DFT results

PrBa2SbO6 (R-3)
functional: r²SCANh
ρ_calc: 6.61 g/cc
E_hull (compound itself excluded from the hull): -81 meV atom⁻¹
measured: PrBa2SbO6 (Fm-3m): density 6.676 g/cm³

ThSb (Fm-3m)
functional: r²SCAN+rVV10
ρ_calc: 9.18 g/cc
E_hull (compound itself excluded from the hull): -46 meV atom⁻¹
crystal binding energy relative to isolated atoms: 5.66 eV per atom
density of states at the Fermi energy: 0.73 per eV per atom